First-principles data

formula & space group & functional & bulk modulus [GPa] \\
\hline
monoclinic Nb$_2$V$_3$Mo$_6$ & C2/m, #12 & r2SCAN & 232 \\
triclinic (NH$_4$)$_2$Zn(H$_2$P$_2$O$_7$)$_2$·2H$_2$O & P$\bar{1}$, #2 & r²SCAN+rVV10 & 25 \\
monoclinic PdBr$_2$ & C2/c, #15 & r²SCAN+rVV10 & 16 \\
MnSbSe4 & P2/m & r²SCAN+rVV10 & 36 \\
monoclinic Sr$_2$Ir$_2$Si & C2/c, #15 & r2SCAN & 92 \\
Co4Ni & I4/m & r2SCAN & 214 \\
hexagonal Y$_3$Mg$_3$PtGe$_2$ & P$\bar{6}$2m, #189 & r2SCAN & 80 \\
orthorhombic IrPdGe$_2$ & Pmn2$_1$, #31 & r2SCAN & 170 \\
hexagonal Ca$_3$BiN & P6$_3$/mmc, #194 & r²SCAN+rVV10 & 42 \\
monoclinic La$_4$InBi & C2/c, #15 & r2SCAN & 37 \\
Cu2NiGeS4 & C2 & r2SCAN & 84 \\
triclinic AgMg(SO$_4$)$_2$ & P$\bar{1}$, #2 & r2SCAN & 35 \\